Computed values

[r2SCAN meta-GGA] Sr2CaPtSbTe2 in P63/mmc: density = 5.94 g/cm³, energy above competing phases = 58 meV/atom, cohesive energy = 4.20 eV/atom, states at Fermi level = 0.33 per eV per atom
[r2SCAN meta-GGA] ScTi3N2 in P6_3/mmc, neutral vacancy on the N sublattice, N-rich regime: defect formation energy = 4.19 eV
[r²SCAN+rVV10] TlZr2AsSe2 in P-3m1: bulk modulus = 68 GPa
[r2SCAN meta-GGA] Ti3Ga2N2(10-12) slab in P-3m1: work function = 3.69 eV
[r²SCAN+rVV10] Rb4Ag2H3I4F5 in P1: energy of formation = -1.70 eV per atom
[r2SCAN meta-GGA] In3N in Pm-3m: energy of formation = 0.79 eV per atom
[r2SCAN meta-GGA] Ti4Os2O in Fd-3m: net moment = 0.00 μB per atom
[DFT (PBEsol)] CaY4N4 in P2/m (remark: the magnetic order is undecided): net moment = 0.06 μB per atom
[r2SCAN meta-GGA] YRhGe2 in Cmcm: density = 7.31 g/cm³, energy above competing phases = 56 meV/atom, cohesive energy = 5.17 eV/atom, states at Fermi level = 0.38 per eV per atom
[r2SCAN meta-GGA] Ba3Ir2O9 in R-3c: shear modulus = 32 GPa, Young's modulus = 85 GPa
[r2SCAN meta-GGA] CsRbSmYS4 in Pmma (remark: 4f levels left out): calculated band gap = 2.63 eV
[r2SCAN meta-GGA] LaNiSi in I4_1md: spin polarisation of the current, negative for the minority spin = 0.00 %, lowest plasma frequency of any direction = 2.24 eV, highest plasma frequency of any direction = 2.94 eV, resistivity times mean free path = 20.6 10⁻¹⁶ Ω m², resistivity times mean free path, along the best axis = 17.4 10⁻¹⁶ Ω m², resistivity times mean free path, along the worst axis = 33.2 10⁻¹⁶ Ω m²